DFT results

orthorhombic Y$_2$Ti$_3$B$_2$ (Pmmn) by r2SCAN => atomic volume 17.2 Å^3/atom
cubic Ta$_3$MoNi$_8$Ga$_4$ (Pm-3m) by r2SCAN => atomic volume 12.9 Å^3/atom
rhombohedral Au$_2$WSiTe$_5$ (R3m) by r2SCAN+rVV10 => atomic volume 28.4 Å^3/atom
orthorhombic Fe$_3$Pd$_2$Sb$_{10}$ (P2$_1$2$_1$2) by r2SCAN+rVV10 => atomic volume 21.4 Å^3/atom